Calculated properties

[DD-r2SCAN] beta-Ga2O3 (space group C2/m), defect pair of Fe substituting for Ga and Ge substituting for Ga, charge-state-specific ground-state geometry (remark: not checked against measurements): relaxation volume ΔV_rel of the +1 charge state, Fermi energy at the valence band edge = 1.0 Å³, relaxation volume (charge state +1, electron reservoir at the CBM) = 8.2 Å³
[r2SCAN+rVV10 on r2SCAN geometries] rearranged form of amorphous HfO2 with F, then modified (added HF: 1.7 per nm²), recoil ejection of HfF from the surface, kick along the outward surface normal applied to HfF as a unit, 4 Hf-F and 1 Hf-O surface bonds, Hf 1.84 Å beneath the topmost atom, 1.19 nm² supercell, T = 0 K (remark: not checked against measurements; a learned potential made the glass): energy to remove a neutral HfF fragment to infinity without any relaxation = 20.59 eV
[r2SCAN+rVV10] OH-terminated α-Al2O3(0001) with 15.3 bridging OH nm⁻², band of the C-H stretch of CH bonded to two C and Ru (the lower in wavenumber of 2 such; 3 modes per cell) at the reacting site after the step Ru(chd)(CO)3 → Ru(chd)(CO)2* + CO (chd = 1,3-cyclohexadiene), cell area 1.4 nm² (remark: the product may have lower forms): ⟨d⟩ of the stretching bonds = 1.089 angstrom, bond-projected interatomic force constant in Cartesian coordinates = 31.4 eV/Å²
[hybrid DFT (HSE06)] hexagonal GaN, defect pair of Mg substituting for Ga and Mn substituting for Ga, charge +1, spin 1, about Cs symmetry, nucleus: Ga with 4 N at 1.92 to 2.04 Å, 3.2 Å from the atom with the most spin, mean of 2 alike: ⁶⁹Ga nuclear quadrupole coupling eQV_zz/h = 26.7 MHz, electric field gradient asymmetry parameter = 0.16, spin density integrated over the atom's Voronoi cell = 0.008 electrons, PAW-sphere s spin population of the atom = 0.003 electrons, N_p↑ − N_p↓ in the atom's PAW sphere = 0.006 electrons